At the PW6B95-D3(BJ)//ωB97X-D3(BJ) level, the product complex of the gas-phase ligand exchange Ni(tmeda)Cl2 + AlH3 → NiH(tmeda)Cl + AlH2Cl (triplet; tmeda: tetramethylethylenediamine) (remark: not checked against measurements) shows an enthalpy at 298 K relative to the separated reactants of -150.1 kJ/mol.